First-principles data

hexagonal LaNi6Ge4 (space group P-6m2, no. 187), neutral N_i, periodic cell with 33 atoms; HISS; density of states N(E) averaged over approximately E_F ± 0.4 eV: 0.370 states/eV per atom
orthorhombic InGa4PAs4 (space group Imm2, no. 44), (010) face, 4.0 Å thick layer; mTASK; calculated minimum direct band gap: 2.182 eV
TiAl3N4 (space group I4/mmm), (100) surface, 8.2 Å film; HSE06 (remark: doubtful: it includes the strain energy of another functional's geometry); γ_surf: 1.44 J/m2
rhombohedral AuCoS2 (space group R-3m, no. 166), (11-20) face, 10.0 Å thick layer; PBEsol; CBM depth below vacuum: 5.34 eV
Hf2MnPd9 (space group P4/mmm), neutral Mn-on-Hf antisite, 24-atom cell; r²SCAN; average outward breathing displacement of the defect's nearest neighbours: -0.004 Å; greatest distance moved by any host atom: 0.067 Å
cubic WPt12 (space group Im-3, no. 204), neutral C_i, 26-atom supercell, W-rich conditions; HSE06 (remark: doubtful: it includes the strain energy of another functional's geometry); defect formation enthalpy ΔH_f: 1.60 eV
orthorhombic Ti3NbCo4Cu2 (space group Amm2, no. 38); HSE06 (remark: doubtful: the cell and its end members may not have kept one structure); enthalpy of mixing ΔH_mix from the P4/mbm end members Ti2Co2Cu and Nb2Co2Cu: -2.213 meV/atom
monoclinic Zr2Sn3S3Se7 (space group Cm, no. 8), two-dimensional crystal, 1L; r²SCAN+D3(BJ); formation energy per atom: -0.83 eV per atom
ZrAuIn (space group P63/mmc); SevenNet-0 (machine-learned potential) (remark: without LO-TO splitting); highest-frequency Γ mode without LO–TO splitting: 136 cm⁻¹
hexagonal Sc3Cu2Zn3 (space group P-62m, no. 189), Al_Zn, site fraction 1/9; r²SCAN; lattice parameter a: 6.694 Å; unit cell dimension c: 3.544 Å; mean distance between the dopant and its 10 nearest neighbours: 2.869 Å; ΔV/V (per-atom volumes): 0.414 %
tetragonal Nb2Pt (space group I4/mcm, no. 140), (101) face, 10.0 Å thick layer; r²SCAN+D3(BJ)-ATM+SOC; density of states N(E) averaged over approximately E_F ± 0.2 eV: 0.942 states/eV per atom
Sc5Au4In (space group P4/mmm), (110) surface, 9.5 Å film; HISS (remark: doubtful: it includes the strain energy of another functional's geometry); γ_surf: 1.23 J/m2